First-principles data

According to r2SCAN+U, UBrF2 (space group Cmcm) has a density of states effective mass for electrons of 3.7 m0, an effective density of states at the conduction band edge at room temperature of 1.8e+20 cm⁻³, an energy difference from the first conduction band to the next with the same spin of 0.00 eV, a separation between the spin-up and spin-down conduction band minima of 0.78 eV, an effective mass of holes of 27 m0 and a density-of-states mass m_d* for holes of 21 m0.
According to r2SCAN, InZr3F15 (space group R-3c) has a density of states effective mass for electrons of 14 m0, an effective density of states at the conduction band edge at room temperature of 1.3e+21 cm⁻³, a spacing of the two lowest CBs of 0.00 eV, an effective mass of holes of 20 m0, a density-of-states mass m_d* for holes of 21 m0 and a valence band effective density of states N_v at room temperature of 2.4e+21 cm⁻³.
According to r2SCAN+rVV10, CuZrI6 (space group C2) has a density of states effective mass for electrons of 4.7 m0, an effective density of states at the conduction band edge at room temperature of 2.6e+20 cm⁻³, an energy difference from the first conduction band to the next with the same spin of 1.58 eV, an effective mass of holes of 3.2 m0, a density-of-states mass m_d* for holes of 3.2 m0 and a valence band effective density of states N_v at room temperature of 1.4e+20 cm⁻³.
According to r2SCAN+rVV10, C7H6BFO3 (space group P-1) has a density of states effective mass for electrons of 9.5 m0, an effective density of states at the conduction band edge at room temperature of 7.4e+20 cm⁻³, a spacing of the two lowest CBs of 0.10 eV, an effective mass of holes of 16 m0, a density-of-states mass m_d* for holes of 16 m0 and a valence band effective density of states N_v at room temperature of 1.6e+21 cm⁻³.
At the r2SCAN level, Cs₂O₈P₂Ti (space group P2₁2₁2₁) shows a density of states effective mass for electrons of 8.1 m0, an effective density of states at the conduction band edge at room temperature of 5.8e+20 cm⁻³, a spacing of the two lowest CBs of 0.00 eV, an effective mass of holes of 20 m0, a density-of-states mass m_d* for holes of 13 m0 and a valence band effective density of states N_v at room temperature of 1.2e+21 cm⁻³.
At the r2SCAN+rVV10 level, C8H24O4P2S (space group P42/nmc) shows a density of states effective mass for electrons of 4.6 m0, an effective density of states at the conduction band edge at room temperature of 2.4e+20 cm⁻³, a spacing of the two lowest CBs of 0.00 eV, a density-of-states mass m_d* for holes of 36 m0, a valence band effective density of states N_v at room temperature of 5.4e+21 cm⁻³ and an energy separation between the two highest valence bands of 0.00 eV.
At the r2SCAN+rVV10 level, AlAt₄Au (space group I4̄) shows a density of states effective mass for electrons of 0.18 m0, an effective density of states at the conduction band edge at room temperature of 2e+18 cm⁻³, a spacing of the two lowest CBs of 1.20 eV, an effective mass of holes of 1.1 m0, a density-of-states mass m_d* for holes of 2.6 m0 and a valence band effective density of states N_v at room temperature of 1.1e+20 cm⁻³.
According to r2SCAN, potassium hexafluoroiridate(V) (KIrF₆) (space group R3̄) has a density of states effective mass for electrons of 26 m0, an effective density of states at the conduction band edge at room temperature of 3.4e+21 cm⁻³, an energy difference from the first conduction band to the next with the same spin of 0.00 eV, a density-of-states mass m_d* for holes of 29 m0, a valence band effective density of states N_v at room temperature of 4e+21 cm⁻³ and an E(VB) − E(VB−1) in the spin channel of the valence-band maximum of 0.48 eV.
According to r2SCAN, Bi₂MgO₆Ru (space group P2₁/c) has a density of states effective mass for electrons of 11 m0, an effective density of states at the conduction band edge at room temperature of 8.6e+20 cm⁻³, an energy difference from the first conduction band to the next with the same spin of 0.00 eV, an effective mass of holes of 11 m0, a density-of-states mass m_d* for holes of 16 m0 and a valence band effective density of states N_v at room temperature of 1.6e+21 cm⁻³.
At the r2SCAN+rVV10 level, Cs2PtBr2F4 (space group I4/mmm) shows a density of states effective mass for electrons of 1.2 m0, an effective density of states at the conduction band edge at room temperature of 3.2e+19 cm⁻³, a spacing of the two lowest CBs of 1.33 eV, an effective mass of holes of 2.2 m0, a density-of-states mass m_d* for holes of 3.6 m0 and a valence band effective density of states N_v at room temperature of 1.7e+20 cm⁻³.
At the r2SCAN+rVV10 level, Li₂NaSe₄V (space group I4̄2m) shows a density of states effective mass for electrons of 2.3 m0, an effective density of states at the conduction band edge at room temperature of 9e+19 cm⁻³, a spacing of the two lowest CBs of 0.00 eV, an effective mass of holes of 1.4 m0, a density-of-states mass m_d* for holes of 2.1 m0 and a valence band effective density of states N_v at room temperature of 7.9e+19 cm⁻³.
At the r2SCAN+rVV10 level, Cs₂Hg₂PbTe₄ (space group C2/m) shows a density of states effective mass for electrons of 0.81 m0, an effective density of states at the conduction band edge at room temperature of 1.8e+19 cm⁻³, a spacing of the two lowest CBs of 0.64 eV, an effective mass of holes of 0.97 m0, a density-of-states mass m_d* for holes of 2.7 m0 and a valence band effective density of states N_v at room temperature of 1.1e+20 cm⁻³.
According to r2SCAN+U, MnGa2O4 (space group Fd-3m) has a density of states effective mass for electrons of 0.29 m0, an effective density of states at the conduction band edge at room temperature of 4e+18 cm⁻³, an energy difference from the first conduction band to the next with the same spin of 2.70 eV, an effective mass of holes of 4.7 m0, a density-of-states mass m_d* for holes of 21 m0 and a valence band effective density of states N_v at room temperature of 2.5e+21 cm⁻³.
According to r2SCAN+rVV10, CsYMnS3 (space group Cmcm) has a density of states effective mass for electrons of 3.3 m0, an effective density of states at the conduction band edge at room temperature of 1.5e+20 cm⁻³, an energy difference from the first conduction band to the next with the same spin of 0.05 eV, an effective mass of holes of 4.9 m0, a density-of-states mass m_d* for holes of 7.4 m0 and a valence band effective density of states N_v at room temperature of 5.1e+20 cm⁻³.
At the r2SCAN level, delafossite AgAlO2 (space group R-3m) shows a density of states effective mass for electrons of 0.65 m0, an effective density of states at the conduction band edge at room temperature of 1.3e+19 cm⁻³, a spacing of the two lowest CBs of 4.85 eV, an effective mass of holes of 1.4 m0, a density-of-states mass m_d* for holes of 9.5 m0 and a valence band effective density of states N_v at room temperature of 7.4e+20 cm⁻³.
According to r2SCAN+rVV10, RbSe₄SrV (space group P2₁/m) has a density of states effective mass for electrons of 2.1 m0, an effective density of states at the conduction band edge at room temperature of 7.7e+19 cm⁻³, a spacing of the two lowest CBs of 0.14 eV, an effective mass of holes of 1.1 m0, a density-of-states mass m_d* for holes of 3.6 m0 and a valence band effective density of states N_v at room temperature of 1.7e+20 cm⁻³.
At the r2SCAN+U level, FeLa₂O₆Sn (space group R3̄) shows a density of states effective mass for electrons of 0.70 m0, an effective density of states at the conduction band edge at room temperature of 1.5e+19 cm⁻³, an energy difference from the first conduction band to the next with the same spin of 0.11 eV, an effective mass of holes of 13 m0, a density-of-states mass m_d* for holes of 8.5 m0 and a valence band effective density of states N_v at room temperature of 6.2e+20 cm⁻³.
At the r2SCAN+rVV10 level, hafnium(IV) chloride (HfCl₄) (space group P2/c) shows a density of states effective mass for electrons of 5.0 m0, an effective density of states at the conduction band edge at room temperature of 2.8e+20 cm⁻³, a spacing of the two lowest CBs of 0.00 eV, an effective mass of holes of 2.6 m0, a density-of-states mass m_d* for holes of 4.3 m0 and a valence band effective density of states N_v at room temperature of 2.2e+20 cm⁻³.
At the r2SCAN+rVV10 level, C₁₂H₁₁Cl₂MnN₅O (space group Cc) shows a density of states effective mass for electrons of 2.3 m0, an effective density of states at the conduction band edge at room temperature of 9e+19 cm⁻³, an energy difference from the first conduction band to the next with the same spin of 0.00 eV, a separation between the spin-up and spin-down conduction band minima of 0.15 eV, an effective mass of holes of 19 m0 and a density-of-states mass m_d* for holes of 11 m0.
According to r2SCAN, δ′-SrSiO3 (space group P21/c) has a density of states effective mass for electrons of 0.44 m0, an effective density of states at the conduction band edge at room temperature of 7.3e+18 cm⁻³, a spacing of the two lowest CBs of 1.01 eV, an effective mass of holes of 9.4 m0, a density-of-states mass m_d* for holes of 11 m0 and a valence band effective density of states N_v at room temperature of 9.1e+20 cm⁻³.
According to r2SCAN, MgN₂Ti (space group I4₁/amd) has a density of states effective mass for electrons of 0.49 m0, an effective density of states at the conduction band edge at room temperature of 8.6e+18 cm⁻³, a spacing of the two lowest CBs of 1.40 eV, an effective mass of holes of 0.54 m0, a density-of-states mass m_d* for holes of 0.72 m0 and a valence band effective density of states N_v at room temperature of 1.5e+19 cm⁻³.
According to r2SCAN+rVV10, C₁₃H₁₀BF₂N₃ (space group Cc) has a density of states effective mass for electrons of 5.1 m0, an effective density of states at the conduction band edge at room temperature of 2.9e+20 cm⁻³, a spacing of the two lowest CBs of 0.15 eV, an effective mass of holes of 11 m0, a density-of-states mass m_d* for holes of 10 m0 and a valence band effective density of states N_v at room temperature of 8e+20 cm⁻³.
According to r2SCAN+U, Ga₂InMoO₆ (space group C2/c) has a density of states effective mass for electrons of 0.33 m0, an effective density of states at the conduction band edge at room temperature of 4.8e+18 cm⁻³, an energy difference from the first conduction band to the next with the same spin of 2.09 eV, an effective mass of holes of 3.3 m0, a density-of-states mass m_d* for holes of 3.9 m0 and a valence band effective density of states N_v at room temperature of 1.9e+20 cm⁻³.
At the r2SCAN+U level, KMoO₇P₂ (space group P2₁/c) shows a density of states effective mass for electrons of 12 m0, an effective density of states at the conduction band edge at room temperature of 1.1e+21 cm⁻³, an energy difference from the first conduction band to the next with the same spin of 0.00 eV, a density-of-states mass m_d* for holes of 18 m0, a valence band effective density of states N_v at room temperature of 1.9e+21 cm⁻³ and an E(VB) − E(VB−1) in the spin channel of the valence-band maximum of 0.00 eV.
According to r2SCAN+rVV10, C28H28Br2N2O12 (space group P-1) has a density of states effective mass for electrons of 10 m0, an effective density of states at the conduction band edge at room temperature of 8e+20 cm⁻³, a spacing of the two lowest CBs of 1.17 eV, an effective mass of holes of 4.8 m0, a density-of-states mass m_d* for holes of 5.5 m0 and a valence band effective density of states N_v at room temperature of 3.3e+20 cm⁻³.
According to r2SCAN+rVV10, La₄N₂STe₂ (space group C2/m) has a density of states effective mass for electrons of 1.3 m0, an effective density of states at the conduction band edge at room temperature of 3.8e+19 cm⁻³, a spacing of the two lowest CBs of 1.22 eV, an effective mass of holes of 0.65 m0, a density-of-states mass m_d* for holes of 1.1 m0 and a valence band effective density of states N_v at room temperature of 2.8e+19 cm⁻³.
According to r2SCAN, CrKSSe (space group R3m) has a density of states effective mass for electrons of 1.2 m0, an effective density of states at the conduction band edge at room temperature of 3.5e+19 cm⁻³, an energy difference from the first conduction band to the next with the same spin of 0.69 eV, a separation between the spin-up and spin-down conduction band minima of 0.52 eV, an effective mass of holes of 3.2 m0 and a density-of-states mass m_d* for holes of 4.0 m0.
According to r2SCAN+U, F₅Fr₂Ti (space group Pmmm) has a density of states effective mass for electrons of 17 m0, an effective density of states at the conduction band edge at room temperature of 1.8e+21 cm⁻³, an energy difference from the first conduction band to the next with the same spin of 0.16 eV, a density-of-states mass m_d* for holes of 31 m0 and a valence band effective density of states N_v at room temperature of 4.3e+21 cm⁻³.
According to r2SCAN+rVV10, AtCl₄Rb (space group I4/mcm) has a density of states effective mass for electrons of 1.3 m0, an effective density of states at the conduction band edge at room temperature of 3.8e+19 cm⁻³, a spacing of the two lowest CBs of 0.09 eV, an effective mass of holes of 33 m0, a density-of-states mass m_d* for holes of 24 m0 and a valence band effective density of states N_v at room temperature of 3e+21 cm⁻³.
At the r2SCAN+U+rVV10 level, K3MnCl6 (space group P21/c) shows a density of states effective mass for electrons of 5.7 m0, an effective density of states at the conduction band edge at room temperature of 3.4e+20 cm⁻³, an energy difference from the first conduction band to the next with the same spin of 0.00 eV, a separation between the spin-up and spin-down conduction band minima of 2.67 eV, an effective mass of holes of 8.2 m0 and a density-of-states mass m_d* for holes of 10 m0.
According to r2SCAN+rVV10, BiBr₆Cs₂In (space group P2₁/c) has a density of states effective mass for electrons of 0.50 m0, an effective density of states at the conduction band edge at room temperature of 8.8e+18 cm⁻³, a spacing of the two lowest CBs of 0.02 eV, an effective mass of holes of 0.18 m0, a density-of-states mass m_d* for holes of 0.17 m0 and a valence band effective density of states N_v at room temperature of 1.7e+18 cm⁻³.
At the r2SCAN+rVV10 level, CeAs2O6F2 (space group P-3m1) shows a density of states effective mass for electrons of 41 m0, an effective density of states at the conduction band edge at room temperature of 6.7e+21 cm⁻³, a spacing of the two lowest CBs of 0.08 eV, an effective mass of holes of 2.9 m0, a density-of-states mass m_d* for holes of 2.8 m0 and a valence band effective density of states N_v at room temperature of 1.2e+20 cm⁻³.